Calculated properties

- otherwise clean GaN(10-10) surface, reaction NH3(g) + CH3* → NH2* + CH4(g) (exchange with a surface group; the molecule's H atom bonds to the surface group's C atom, and the rest of the molecule stays on the surface) at a surface Al atom next to N, N-H at a neighbouring site, 1.32 nm² periodic surface cell: transition-state theory on r2SCAN+rVV10 (remark: not checked against measurements) log10 of the number of barrier crossings per second per free site from the gas at 1 Torr, 700 °C 3.7, log10 of the number of barrier crossings per second per free site from the gas at 1 Torr, 900 °C 3.4, log10 of the number of barrier crossings per second per free site from the gas at 1 Torr, 1100 °C 3.2, base-10 logarithm of the rate constant (s⁻¹) at 700 °C, with the adsorbed state as the initial state 6.8, base-10 logarithm of the rate constant (s⁻¹) at 900 °C, with the adsorbed state as the initial state 7.8, base-10 logarithm of the rate constant (s⁻¹) at 1100 °C, with the adsorbed state as the initial state 8.6
- I-loss channel forming BiI⁻ in DEA to gaseous BiI2: PBE0-D3(BJ)//ωB97X-D3(BJ) (remark: not checked against measurements; a ground state's spin is unsure) thermochemical threshold E_th(0 K) 0.06 eV
- reaction Ni(CH3N(CH3)CH2C(CH3)O)(dmap)* → Ni(dmap)* + CH3N(CH3)CH2C(CH3)O* on Al/Ni-terminated NiAl(110), dmap: 1-dimethylamino-2-propoxide: RPBE//rev-vdW-DF2 (remark: this method puts whole depositions too far uphill) surface reaction energy ΔE, each adsorbate in its own cell -0.40 eV
- film of HfO2 on SiO2-covered Si(001), Si atom (bonded to 3 O at 1.62 to 1.67 Å and 1 Si at 2.51 Å; 1.4 Å from the defect's centre; 2.4 Å into the amorphous SiO2 from the Si/SiO2 interface at the channel's upper face) at an O vacancy (charge 0; 2.2 Å into the amorphous SiO2 from the Si/SiO2 interface at the channel's upper face) in a stack: HSE06 ΔSCF (remark: atoms' shifts narrowly missed their lab check; one small model of the interface; the frozen core made Si's shifts 12% too large in test molecules; includes this model's interface dipole) Si 2p XPS chemical shift from the mean binding energy inside the defect-free silicon 3.18 eV